DFT results

Q: What does DFT-r2SCAN give for W substituting for Sc at the coincidence interface of Al3Sc(111) with N-terminated TiN(111) (most stable site, one solute atom per 0.87 nm², matched at 1:4 surface cells, rotated by 0°, TiN strained by -3.4% and -3.4%) (remark: an idealized interface, with no sites tried inside the TiN)?
A: The solute-to-nearest-Al distance for the W solute is 2.79 angstrom, the Bader charge of the tungsten solute is -2.65 e and the V$_{Voronoi}$ of the W solute is 16.3 Å^3.